| crystal | space group | theory | net spin moment [μB/atom] |
|---|---|---|---|
| PtFe4 | No. 139 | DFT (PBE) | 2.2 |